Simulation summary

When Sn migration by the vacancy mechanism in TiSi (Pnma) (on Si's site, paired with a vacancy of Si, axes b < c < a) is calculated with optB86b-vdW on r2SCAN geometries (remark: the same calculation in r2SCAN missed its lab check), the E<sub>a</sub> for diffusion at constant c<sub>v</sub> is 2.82 eV.
We ran r2SCAN+rVV10 on the band of the twist of NH2 bonded to Hf and Si (mixed with the rock of NH2 bonded to Hf and Si; the lower in wavenumber of 2 such; one mode per cell) at the reacting site before the step N-HfCl2(NH2)* + NH3 → N-HfCl(NH2)2* + HCl (earlier: HfCl4 binds at N-H and loses Cl as HCl, then NH3 replaces the grafted group's Cl with NH2, releasing HCl) on β-Si<sub>3</sub>N<sub>4</sub>(0001) with surface densities of 6.0 nm⁻² for NH<sub>2</sub> and 6.0 nm⁻² for NH (simulation cell of 1.5 nm²) (remark: not checked against measurements) and found that its per-cell infrared absorption intensity for light polarized normal to the surface is 0.6 km/mol.
When RuCp2 adsorbed on Ge(111), with one H on each top Ge atom (non-dissociative adsorption, θ = 0.80 nm⁻²) is calculated with rev-vdW-DF2//r2SCAN+rVV10 (remark: not checked against measurements), the E<sub>slab</sub>+ads − E<sub>slab</sub> − E<sub>ads</sub>,free is -0.38 eV.
When the aqueous oxidation of the Si-Si bond of Si(OH)F-Si on an edge of a ten-atom cage cut from silicon and capped with H, as on a (100) face (a cluster model of silicon) by peracetic acid with HF (3 further explicit waters, etchant at 1 mol/L, its parts already together, multistep oxidation) is calculated with LC-ωPBE-D3(BJ)/SMD//B3LYP-D4 (remark: this method missed its lab check; the change with temperature is unreliable), the log10 k (Eyring, per bond, k in s⁻¹, 80 °C, 1 M preassociated etchant) is 0.0.
When Y on Hf's site next to a vacancy of O in monoclinic HfO2 (P21/c) (on the O site with 3 Hf neighbours at a mean 2.08 Å, net spin 0 μB at charge +1 and 1 μB at charge 0, in a metastable form at charge 0) is calculated with r²SCAN, the total mass-weighted distortion ΔQ (+1/0) is 3.38 amu^½ Å and the maximum ionic displacement between the +1 and 0 charge states is 0.26 Å.
We ran LAK on r2SCAN geometries on an In atom (bonded to 6 O; 2.78 Å from the defect) at interstitial H (charge +1; as a hydroxyl; nearest metals Zn at 2.4 Å, In at 2.6 Å, In at 2.7 Å, In at 2.8 Å and Zn at 2.8 Å) in In-Zn-O in the amorphous phase (In:Zn at. ratio 5:1) (remark: such values missed their lab check, which had only other elements; a learned potential made the glass) and found that its C_Q(¹¹⁵In) is -251 MHz.
When the reaction NH2* → NH* + H* (decomposition of an adsorbed fragment; the group's H moves to a surface C atom that is bonded to its site) at the two atoms of one dimer (C-NH2 and bare C) on diamond(001)-2×1, otherwise covered with H (surface supercell of 1.01 nm²) is calculated with transition-state theory on r2SCAN+rVV10 (remark: this method missed its lab check on barriers), the log10 of the rate coefficient in s⁻¹ for crossing the barrier from the path's starting point at 700 °C is 5.7, the log10 of the rate coefficient in s⁻¹ for crossing the barrier from the path's starting point at 900 °C is 6.9 and the log10 of the rate coefficient in s⁻¹ for crossing the barrier from the path's starting point at 1100 °C is 7.8.
We ran RPBE ΔSCF on r2SCAN+rVV10 geometries on an N atom (in C8H24N4Ta; bonded to 2 C and Ta; accepting an H bond from N; one of 4 alike) of the adsorbed product of the step N-H* + Ta(NMe2)5 → N-Ta(NMe2)4* + HNMe2 on NH/TiN(111) (1 ML, bulk-continuation N sites) (adsorbate coverage of 1.08 per nm²) (remark: not checked against measurements; an idealized termination; the product may have lower forms; the hole is probably overscreened in this small cell) and found that its core-level N 1s binding-energy shift (relative to N bonded to 2 C and Ta in gaseous Ta(NMe2)5, a mean over 5 such atoms, after adding the adsorbate-free surface's work function) is -2.14 eV.
When vacancy-mediated migration of Ta in cubic RuSi (Pm-3m, no. 221) (replacing ruthenium, with a ruthenium-site vacancy as its partner) is calculated with r²SCAN (remark: not checked against measurements), the solute–vacancy binding enthalpy at 0 K (positive when the pair is bound) is -0.06 eV.
We ran GGA-PBEsol on the band of the O-H stretch of OH bonded to three Mo (one mode per cell) at the reacting site after the step H2O → OH* + H* (H2O dissociates at a bond to H) on Mo(110) with no preadsorbed species (simulation cell of 1.1 nm²) (remark: the product may have lower forms) and found that its mean bond distance of the stretching bonds is 0.975 Å.
We ran r2SCAN+rVV10 on a reorganized form of the bare monoclinic ZrO<sub>2</sub> (001) facet after HBr adsorption to a coverage of 11.2 nm⁻² (cell area 1.07 nm²) (remark: a rebuilt layer, which a real surface needn't reach; from a provisional projection) and found that its bond-averaged Br-Zr ICOHP for added Br atoms with Zr coordination number 1 is -4.13 eV and its ICOBI bond index of the Br–Zr bonds, averaged over added Br with Zr coordination number 1 is 0.89.
We ran DD-PBE0 on HSE06 geometries on the F-Fe pair (F<sub>N</sub>–Fe<sub>Ga</sub>) in GaN (charge +1, spin 2, about Cs symmetry, nucleus: Ga with 4 N at 1.92 to 1.96 Å, 3.21 Å from the atom with the most spin, mean of 2 alike) and found that its nuclear quadrupole coupling constant (NQCC) of gallium-69 is 6.06 MHz and its spin-up minus spin-down electron count in the atom's Voronoi cell is 0.009 electrons.